Simulation summary

We ran DFT-r2SCAN on the (001) surface of AgCuF3 in Pnma (11.0 Å film) (remark: doubtful) and found that its ionisation energy is 6.53 eV. When a neutral S vacancy defect (VS) (next to 1 Mg and 3 Zn) in monoclinic Zn₃Mg₃S₂Te₄ in Cm, No. 8 (36-atom simulation cell, with respect to the elemental phases) is calculated with DFT-HSE06, the defect formation energy is 3.76 eV.